reaction Si3H8* → SiH3SiH2SiH2* + H* on Si-terminated PtSi(011) (axes b < a < c) precovered with 4.4 PF3 per nm², simulation cell of 1.58 nm² in the surface plane by optB88-vdW//rev-vdW-DF2 (remark: the same calculation in rev-vdW-DF2 missed its lab check on clean surfaces' barriers; the layer has a lower arrangement that the search missed; the search may have missed a lower arrangement of the layer; the saddle is mainly another motion than the bond's breaking) => barrier height from the adsorbed reactant to the transition state 0.64 eV, transition-state energy relative to the gas-phase reactant -0.10 eV
octafluorocyclobutane adsorbed on fluorinated wurtzite ZnO(10-10), with 11.9 F per nm², adsorbed without dissociation, 0.75/nm² by ωB97M-V//r2SCAN+rVV10 (remark: not checked against measurements; the surface is metastable, as it has a lower form) => binding energy to the surface (negative if bound) -0.52 eV
In-Ga-Zn oxide (amorphous, 1:2:1 metal atomic ratio), Zn atom (bonded to 3 O and 2 H; to 4 O without the defect; 1.66 Å from the defect) at an O vacancy holding two H (charge 0; as two H on metals; the missing O was bonded to 2 Ga and 1 Zn; nearest metals Zn at 1.7 Å, Ga at 1.9 Å, Ga at 2.1 Å, Ga at 3.1 Å and Zn at 3.3 Å) by r²SCAN (remark: not checked against measurements; a learned potential made the glass; with the core hole its sign may differ) => ΔEB(Zn 1s, initial state) with respect to the pristine-film Zn average 0.81 eV, Zn 1s binding energy shift without final-state effects, relative to the same atom in the absence of the defect 0.68 eV
amorphous In-Ga-Zn oxide (In:Ga:Zn = 1:1:2), O atom (bonded to 1 In and 3 Zn; 3.50 Å from the defect) at an O vacancy holding two H (charge 0; as two H on metals; the missing O was bonded to 2 In and 2 Zn; nearest metals Zn at 1.8 Å, In at 2.2 Å, In at 2.4 Å, Zn at 2.6 Å and Ga at 3.3 Å) by HSE06 on r2SCAN geometries (remark: such values missed their lab check; a learned potential made the glass) => ¹⁷O quadrupolar coupling constant C_Q 3.33 MHz
gaseous Co(NH2), name: amidocobalt by binary-encounter-Bethe (BEB) theory on G0W0 levels//ωB97X-D3(BJ) (remark: not checked against measurements; spin-contaminated) => maximum total electron-impact ionization cross section 7.79 Å², E(σ_max) for electron-impact ionization 90 eV
tetragonal NbAl3 (space group I4/mmm, no. 139), D022, uniaxial [001] tension under a fixed hydrostatic pressure of 8 GPa, all other stress components relaxed, stress and strain taken as increments from the hydrostatic state by r²SCAN => Nb-Al bond length (most elongated bond of this type) under a tensile strain of 12.5% 3.009 angstrom, Nb-Al bond length (most elongated bond of this type) under a tensile strain of 15% 3.049 angstrom, Nb-Al bond length (most elongated bond of this type) under a tensile strain of 17.5% 3.089 angstrom
clean Si(111)-2×2 with adatoms, band of the antisymmetric deformation of GeH3 bonded to Si (4 modes per cell) at the reacting site after the step Ge2H6(g) → GeH3* + GeH3* (at an adatom and the nearest rest atom (bare Si and bare Si)), 1.5 nm² cell by r2SCAN+rVV10 (remark: not checked against measurements; the product may have lower forms) => IR band intensity per simulation cell (electric field along the surface normal) 0.1 km/mol
the gas-phase oxidative addition Ru(cymene) + CH3OH → RuH(cymene)(CH3O), cymene: p-cymene by PBE0-D3(BJ)//ωB97X-D3(BJ) (ωB97X-V for some structures) (remark: the same calculation in ωB97M-V missed its lab check on activation energies) => ΔH‡ (298 K, triplet path, vs. separated reactants) 19.2 kJ mol⁻¹
SiH(NMe2)3 adsorbed on bare MgO(100), adsorbed without dissociation, 0.71/nm² by r2SCAN+rVV10 => Bader charge on the adsorbate (net, positive for electron loss) -0.12 e, adsorbate-induced shift of the vacuum level -0.56 eV
Mo3Al (space group Pm-3n), Os migration by the vacancy mechanism, on Mo's site, paired with a vacancy of Mo, rich limits set by the pure elements or spontaneous vacancies, ignoring other compounds by RPBE on r2SCAN geometries (remark: the same calculation in r2SCAN missed its lab check; an upper bound; diffusion in real samples may be far faster) => diffusion activation energy at the equilibrium vacancy concentration under Mo-rich conditions 5.96 eV, diffusion activation energy at the equilibrium vacancy concentration under Al-rich conditions 5.65 eV
In-Ga-Zn oxide (amorphous, 5:1:6 metal atomic ratio), O atom (bonded to 2 In and 2 Zn at 1.99 to 2.31 Å), defect-free, melt-quenched sample 6 by HSE06 on r2SCAN geometries (remark: such values missed their lab check; a learned potential made the glass) => ¹⁷O quadrupolar coupling constant C_Q 6.15 MHz
N dangling bond bonded to two Si and one Ga, close to the interface of Si3N4 on polar Al0.25Ga0.75N faces, interface 1, a-Si3N4 on the metal face of Al0.25Ga0.75N(0001), 1.3 Å into the Si3N4 by HSE (remark: one site in one model) => total spin magnetisation in charge state -1 0.00 μ_B, shortest bond distance from the N atom, to a neighbouring Si, charge state -1 1.717 angstrom, IAO charge of the N atom, charge state -1 -1.02 e
Ge (space group P63/mmc), hexagonal-diamond structure, in tension along [10-10], other stresses relaxed by GGA-PBEsol (remark: the same calculation in r2SCAN missed its lab check) => tensile σ_ideal (first true-stress peak) 12.6 GPa
supported Fe_5 cluster on a single layer of MoTe2, energetically best mounded or standing shape by r2SCAN+rVV10 => shortest Fe-Fe distance in the cluster 2.31 angstrom, min. distance to a surface tellurium atom 2.51 angstrom, Bader charge transfer from the cluster to the support (positive when the cluster loses electrons) 0.69 e, cluster net spin magnetic moment from Hirshfeld analysis 15.9 μ_B, E_adh (vs. isolated cluster at its as-adsorbed geometry, positive if bound) 2.84 eV
Hf2Si2O5N2 glass, reaction Si-N + H2 → Si-H + H-N of one molecule with one Si-N bond, at one 1.68 Å bond picked for a low transition state, with the attacked Si bonded to 2 O and 2 N, and the leaving N to 2 Si and 1 Hf at angles of 121° and 128° to the bond by r2SCAN+rVV10 (remark: barely checked against measurements; a learned potential made the glass; other bonds change too; probably about 0.2 eV too low, to judge by coupled cluster on molecules; the search is unsure in glasses with a metal; the attacked bond doesn't fully break) => saddle-point energy (isolated molecule + pristine glass taken as zero) 1.42 eV
m-HfO2, interstitial C atom, charge state 0, orientational average by r2SCAN + T-matrix and Boltzmann transport (remark: this method missed its lab check; the host's anharmonic force constants fit less well than usual; its structure depends on the supercell's size) => critical defect density nc for a 10% loss of lattice thermal conductivity (LTC) at 300 K 7.3e+19 per cm³